DFT results

We ran r2SCAN meta-GGA on CaPtZnGa2 in Imm2 and found that its Ca 3d partial density of states at the Fermi level per eV per Ca atom is 0.40, its Pt 5d partial density of states at the Fermi level per eV per Pt atom is 0.28, its Zn 3d partial density of states at the Fermi level per eV per Zn atom is 0.015, its Ga 4s partial density of states at the Fermi level per eV per Ga atom is 0.053 and its Ga 4p partial density of states at the Fermi level per eV per Ga atom is 0.51.

When tetragonal Pd4Sb in I4/m, No. 87 is calculated with r2SCAN meta-GGA, the reflectance (λ = 450 nm) is 49 %, the reflectance (λ = 550 nm) is 57 %, the reflectance (λ = 633 nm) is 59 % and the reflectance (λ = 650 nm) is 60 %.

We ran r²SCAN+rVV10 shifted to the HSE06 gap on monoclinic BiMo2O7(O3) in P2_1/m, No. 11 and found that its refractive index at 50° from [001] at a wavelength of 589 nm is 2.08, its index of refraction at 24° to the a-axis for a wavelength of 589 nm is 2.17 and its RI at 589 nm (along b) is 2.28.

We ran r²SCAN+U on cubic K2FeIrO6 in Fm-3m, No. 225 and found that its volume-specific absorption cross-section σ_abs/V of a small sphere in H₂O (400–700 nm) is 24 μm²/μm³ and its volume-specific absorption cross-section σ_abs/V of a small sphere in H₂O (700–1350 nm) is 9.2 μm²/μm³.

When orthorhombic ordered K0.25Na0.75F in Cmmm, No. 65 is calculated with r2SCAN meta-GGA, the electron effective mass along c is 0.57 m_e, the electron effective mass along [010] is 0.57 m_e and the me* along a is 0.58 m_e.

We ran r²SCAN+U+rVV10 on triclinic TlFe2SnCl8 in P1, No. 1 and found that its volume per atom is 28.3 Å3/atom.

When MoPt6Cu in P4/mmm is calculated with r2SCAN meta-GGA, the plasma frequency is 3.60 eV, the r.m.s. Fermi speed is 3.13 ×10⁵ m/s, the ρ·λ is 13.0 ×10⁻¹⁶ Ω m², the smallest intraband plasma frequency is 2.41 eV, the ħω_p (max) is 4.07 eV and the resistivity scaling figure of merit ρλ for the best axis is 10.3 ×10⁻¹⁶ Ω m².

When triclinic Mn5(SO4)(OH)8 in P-1, No. 2 is calculated with r²SCAN+U, the volume per atom is 10.0 Å3/atom.